formula & symmetry & case & theory & remark & work function [eV] \\
\hline
Sn$_2$In$_2$Ag$_5$(001) surface & No. 2 & d$_{slab}$ = 11.2 Å & r2SCAN meta-GGA & - & 4.04 \\
Al$_4$CoRh$_5$ & - & (110)-oriented slab, t ≈ 8 Å, outermost Al atoms replaced with Ni & HSE06 hybrid DFT & doubtful & 4.53 \\